Calculated properties

1. hydroxylated α-cristobalite SiO2(101) with 4.9 single silanols per nm², reaction Cr(CO)6 → Cr(CO)5* + CO (neutral ligand's displacement), 1.63 nm² surface cell: transition-state theory on RPBE//r2SCAN+rVV10 (remark: not checked against measurements) log₁₀ of the rate of crossing the barrier from the gas, per free site, in s⁻¹, at p = 1 Torr and T = 100 °C -25.2, log₁₀ of the rate of crossing the barrier from the gas, per free site, in s⁻¹, at p = 1 Torr and T = 200 °C -19.4, log₁₀ of the rate of crossing the barrier from the gas, per free site, in s⁻¹, at p = 1 Torr and T = 300 °C -15.6, log₁₀ of the rate of crossing the barrier from the gas, per free site, in s⁻¹, at p = 1 Torr and T = 400 °C -12.9
2. H-covered Ge(100)-(2×1) at 1 ML (one H per dimer atom), reaction Ge-H* + AlCl3 → Ge-AlCl2* + HCl (ligand exchange on a hydrogen-ended surface), 1.28 nm² surface cell: transition-state theory on RPBE//r2SCAN+rVV10 (remark: not checked against measurements; a higher saddle may lie on the way; other bonds change too) log₁₀ of the rate of crossing the barrier from the gas, per free site, in s⁻¹, at p = 1 Torr and T = 100 °C -15.6, log₁₀ of the rate of crossing the barrier from the gas, per free site, in s⁻¹, at p = 1 Torr and T = 200 °C -11.9, log₁₀ of the rate of crossing the barrier from the gas, per free site, in s⁻¹, at p = 1 Torr and T = 300 °C -9.5, log₁₀ of the rate of crossing the barrier from the gas, per free site, in s⁻¹, at p = 1 Torr and T = 400 °C -7.7
3. Cl-terminated Si0.5Ge0.5(100)-(2×1) with one Cl per dimer atom, etch step (*Si)SiCl3 + HCl(g) → *SiH + SiCl4(g) (HCl breaking the last Si-Si back bond; once the site has reacted with 2 HCl), starting coordination of the Si site: 3 Cl at 2.04, 2.04, 2.04 Å + 1 Si at 2.38 Å, scissile bond 2.38 Å, A_cell = 1.22 nm²: transition-state theory on rev-vdW-DF2//r2SCAN+rVV10 (remark: r2SCAN+rVV10 missed its lab check on barriers; a higher saddle may lie on the way; a lower path may exist; includes the strain of a crowded layer; one random arrangement of the alloy) base-10 logarithm of the reaction rate in s⁻¹ per unoccupied site, starting from the gaseous reactant at 1 Torr and 25 °C -22.2, base-10 logarithm of the reaction rate in s⁻¹ per unoccupied site, starting from the gaseous reactant at 1 Torr and 250 °C -11.4, base-10 logarithm of the reaction rate in s⁻¹ per unoccupied site, starting from the gaseous reactant at 1 Torr and 600 °C -5.5, log10 of the rate constant in s⁻¹ for reaction from the adsorbed state at 25 °C -15.7, log10 of the rate constant in s⁻¹ for reaction from the adsorbed state at 250 °C -4.1
4. (0001) face of β-Si3N4 bearing 6.0 NH2 and 6.0 NH per 100 Å², reaction N-Ti(NH2)2(NMe2)* + NH3 → N-Ti(NH2)3* + HNMe2 (co-reactant's ligand exchange; following N-H* + Ti(NMe2)4 → N-Ti(NMe2)3* + HNMe2 and then N-Ti(NMe2)3* + NH3 → N-Ti(NH2)(NMe2)2* + HNMe2 and then N-Ti(NH2)(NMe2)2* + NH3 → N-Ti(NH2)2(NMe2)* + HNMe2; the grafted Ti is bonded to one NH of the surface), 1.50 nm² supercell: transition-state theory on r2SCAN+rVV10 (remark: this method missed its lab check on barriers) base-10 logarithm of the forward reaction rate (s⁻¹ per vacant site) for the gaseous reactant at 1 Torr and 100 °C -3.2, base-10 logarithm of the forward reaction rate (s⁻¹ per vacant site) for the gaseous reactant at 1 Torr and 200 °C -2.1, base-10 logarithm of the forward reaction rate (s⁻¹ per vacant site) for the gaseous reactant at 1 Torr and 300 °C -1.3, base-10 logarithm of the forward reaction rate (s⁻¹ per vacant site) for the gaseous reactant at 1 Torr and 400 °C -0.7, log10 of the rate constant (s⁻¹) for reaction from the adsorbed state at 100 °C 1.6, log10 of the rate constant (s⁻¹) for reaction from the adsorbed state at 200 °C 4.0
5. Si(111):Cl with one Cl per top Si, etch step (*Si)3SiCl + H(g) → (*Si)2SiHCl + *Si• (H• breaking the Si-Si back bond), 1.15 nm² surface cell: transition-state theory on RPBE//r2SCAN+rVV10 (remark: r2SCAN+rVV10 missed its lab check on barriers; semilocal DFT tends to lower or remove radicals' barriers; the saddle may be that of another motion) log10 of the rate per vacant site in s⁻¹ for barrier crossing from the gas phase, 1 Torr and 25 °C -3.7, log10 of the rate per vacant site in s⁻¹ for barrier crossing from the gas phase, 1 Torr and 250 °C 0.0, log10 of the rate per vacant site in s⁻¹ for barrier crossing from the gas phase, 1 Torr and 600 °C 2.1
6. AlN(000-1) under H coverage, reaction Zn(C2H5)2(g) + H* → ZnC2H5* + C2H6(g) (exchange with a surface group; the molecule's C atom bonds to the surface group's H atom, and the rest of the molecule stays on the surface) at a surface N atom, H atop 3 of 4 outermost atoms, 1.00 nm² lateral cell: transition-state theory on HSE06-D3(BJ)//r2SCAN+rVV10 (remark: not checked against measurements) base-10 logarithm of the forward reaction rate (s⁻¹ per vacant site) for the gaseous reactant at 1 Torr and 1100 °C 2.2, base-10 logarithm of the forward reaction rate (s⁻¹ per vacant site) for the gaseous reactant at 1 Torr and 1350 °C 2.1, base-10 logarithm of the forward reaction rate (s⁻¹ per vacant site) for the gaseous reactant at 1 Torr and 1600 °C 2.1, log10 of the rate constant (s⁻¹) for reaction from the adsorbed state at 1100 °C 9.1, log10 of the rate constant (s⁻¹) for reaction from the adsorbed state at 1350 °C 9.7, log10 of the rate constant (s⁻¹) for reaction from the adsorbed state at 1600 °C 10.1